1. reaction 1/2 [IrCl3]2(g) + 1/2 B2H6(g) → Ir(s) + BCl3(g) + 3/2 H2(g): optB88-vdW//rev-vdW-DF2 (remark: this method missed its lab check, putting depositions too far uphill) reaction energy from total electronic energies -3.15 eV, reaction free energy ΔG(T = 200 °C, pi = 1 bar for each gas) -4.15 eV, reaction free energy ΔG(T = 300 °C, pi = 1 bar for each gas) -4.32 eV, reaction free energy ΔG(T = 400 °C, pi = 1 bar for each gas) -4.49 eV
2. reaction RuCp2(g) + 20 N2O(g) → Ru(s) + 10 CO2(g) + 5 H2(g) + 20 N2(g): optB88-vdW//rev-vdW-DF2 (remark: this method missed its lab check, putting depositions too far uphill) reaction energy from total electronic energies -48.21 eV, reaction free energy ΔG(T = 200 °C, pi = 1 bar for each gas) -59.42 eV, reaction free energy ΔG(T = 300 °C, pi = 1 bar for each gas) -61.40 eV, reaction free energy ΔG(T = 400 °C, pi = 1 bar for each gas) -63.43 eV
3. reaction Rh(acac)(CO)2(g) + 27/4 O2(g) → Rh(s) + 7 CO2(g) + 7/2 H2O(g), acac: acetylacetonate: optB88-vdW//rev-vdW-DF2 (remark: this method missed its lab check, putting depositions too far uphill) reaction energy from total electronic energies -28.44 eV, reaction free energy ΔG(T = 200 °C, pi = 1 bar for each gas) -29.80 eV, reaction free energy ΔG(T = 300 °C, pi = 1 bar for each gas) -30.11 eV, reaction free energy ΔG(T = 400 °C, pi = 1 bar for each gas) -30.42 eV
4. the reaction Mo(PhMe)2(g) + 6 CH3CH(CH3)OH(g) → Mo(s) + 6 CH3C(CH3)O(g) + 14/3 CH3CHCH2(g): RPBE//rev-vdW-DF2 (remark: this method missed its lab check, putting depositions too far uphill) reaction energy from total electronic energies 0.50 eV, reaction free energy ΔG(T = 200 °C, pi = 1 bar for each gas) -3.97 eV, reaction free energy ΔG(T = 300 °C, pi = 1 bar for each gas) -4.80 eV, reaction free energy ΔG(T = 400 °C, pi = 1 bar for each gas) -5.62 eV
5. reaction [Al(N(CH3)2)3]2(g) + Ti(N(CH3)2)2Cl2(g) → TiAl(s) + Al(N(CH3)2)Cl2(g) + 1/2 HN(CH3)2(g) + 13/2 CH3NCH2(g) + 3 H2(g): r²SCAN+rVV10//rev-vdW-DF2 (remark: this method missed its lab check, putting depositions too far uphill) reaction energy from total electronic energies 12.81 eV, reaction free energy ΔG(T = 200 °C, pi = 1 bar for each gas) 5.00 eV, reaction free energy ΔG(T = 300 °C, pi = 1 bar for each gas) 3.62 eV, reaction free energy ΔG(T = 400 °C, pi = 1 bar for each gas) 2.24 eV
6. reaction 5/8 WSi2(s) + WBr5(g) → 13/8 W(s) + 5/4 SiBr4(g): optB88-vdW//rev-vdW-DF2 (remark: this method missed its lab check, putting depositions too far uphill) reaction energy from total electronic energies -1.98 eV, reaction free energy ΔG(T = 200 °C, pi = 1 bar for each gas) -2.07 eV, reaction free energy ΔG(T = 300 °C, pi = 1 bar for each gas) -2.09 eV, reaction free energy ΔG(T = 400 °C, pi = 1 bar for each gas) -2.11 eV
7. the reaction 3 Ir(CH2CHCH2)(CO)3(g) + 5/2 Si2H6(g) → Ir3Si5(s) + 3 CH3CHCH2(g) + 9 CO(g) + 6 H2(g): optB88-vdW//rev-vdW-DF2 (remark: this method missed its lab check, putting depositions too far uphill) reaction energy from total electronic energies -1.56 eV, reaction free energy ΔG(T = 200 °C, pi = 1 bar for each gas) -9.51 eV, reaction free energy ΔG(T = 300 °C, pi = 1 bar for each gas) -11.06 eV, reaction free energy ΔG(T = 400 °C, pi = 1 bar for each gas) -12.58 eV
8. reaction 2 Ru(CO)5(g) + Si3H8(g) → Ru2Si3(s) + 10 CO(g) + 4 H2(g): optB88-vdW//rev-vdW-DF2 (remark: this method missed its lab check, putting depositions too far uphill) reaction energy from total electronic energies 3.35 eV, reaction free energy ΔG(T = 200 °C, pi = 1 bar for each gas) -3.92 eV, reaction free energy ΔG(T = 300 °C, pi = 1 bar for each gas) -5.29 eV, reaction free energy ΔG(T = 400 °C, pi = 1 bar for each gas) -6.65 eV
9. reaction TiBr4(g) + 1/2 H2(g) + NH3(g) → TiN(s) + 4 HBr(g): optB88-vdW//rev-vdW-DF2 (remark: this method missed its lab check, putting depositions too far uphill) reaction energy from total electronic energies 2.07 eV, reaction free energy ΔG(T = 200 °C, pi = 1 bar for each gas) 0.90 eV, reaction free energy ΔG(T = 300 °C, pi = 1 bar for each gas) 0.72 eV, reaction free energy ΔG(T = 400 °C, pi = 1 bar for each gas) 0.55 eV
10. reaction TiI₄(g) + 8 SiH₃Cl(g) → TiSi₂(s) + 4 SiCl₂(g) + 2 SiI₂(g) + 12 H₂(g), per TiI₄ consumed: rev-vdW-DF2 (remark: this method missed its lab check, putting depositions too far uphill) reaction energy from total electronic energies 7.48 eV, reaction free energy ΔG(T = 200 °C, pi = 1 bar for each gas) 1.59 eV, reaction free energy ΔG(T = 300 °C, pi = 1 bar for each gas) 0.51 eV, reaction free energy ΔG(T = 400 °C, pi = 1 bar for each gas) -0.60 eV
11. the reaction Co(CH2CHCH2)(CO)3(g) + 2 SiHCl3(g) + 1/2 H2(g) → CoSi(s) + SiCl4(g) + 3/2 C2H4(g) + 3 CO(g) + 2 HCl(g): optB88-vdW//rev-vdW-DF2 (remark: this method missed its lab check, putting depositions too far uphill) reaction energy from total electronic energies 3.22 eV, reaction free energy ΔG(T = 200 °C, pi = 1 bar for each gas) 0.43 eV, reaction free energy ΔG(T = 300 °C, pi = 1 bar for each gas) -0.11 eV, reaction free energy ΔG(T = 400 °C, pi = 1 bar for each gas) -0.64 eV
12. the reaction 8/3 MoSi2(s) + Mo(C6H6)2(g) → 11/3 MoC(s) + 16/3 SiC(s) + 3 CH4(g): RPBE//rev-vdW-DF2 (remark: this method missed its lab check, putting depositions too far uphill) reaction energy from total electronic energies -3.24 eV, reaction free energy ΔG(T = 200 °C, pi = 1 bar for each gas) -4.54 eV, reaction free energy ΔG(T = 300 °C, pi = 1 bar for each gas) -4.73 eV, reaction free energy ΔG(T = 400 °C, pi = 1 bar for each gas) -4.93 eV